First-principles data

Formula	Space group	Method	Bulk modulus B<sub>0</sub> [GPa]
Rb2Al2Sb3	C2/m	r²SCAN+rVV10	26
ordered MgTe<sub>0.25</sub>Se<sub>0.75</sub>	P-43m	r²SCAN+rVV10	47